Simulation summary

Task: estimate the LDA result for the (221) face of L12 In₃Y.
Answer: work function 4.09 eV

Q: What does PBEsol give for the (210) face of B₂Nb₃ (space group P4/mbm, no. 127)?
A: The work function is 4.45 eV.
In experiments on B2Nb3 (P4/mbm), the work function is 3.37 eV (298 K).

Q: What does r2SCAN+rVV10 give for the (301) face of Sc₂Te (space group Pnma, no. 62)?
A: The work function is 3.66 eV.

Q: What does r²SCAN give for the (100) face of AsPb₂Pd₃ (space group Cmc2₁, no. 36)?
A: The work function is 3.99 eV.

Q: What does r²SCAN give for the (211) face of Ni₂SnTb₂ (space group P4/mbm, no. 127) (non-spin-polarized)?
A: The work function is 3.63 eV.

Task: estimate the r²SCAN result for the (131) face of Al₂AuTm (space group Cmcm, no. 63).
Answer: work function 4.12 eV

Q: What does r²SCAN give for the (201̄) face of Ge₃Hf₃Ni (space group C2/m, no. 12) (non-spin-polarized)?
A: The work function is 4.44 eV.

Q: What does r²SCAN give for the (211) face of inverse perovskite Er₃InN?
A: The work function is 2.95 eV.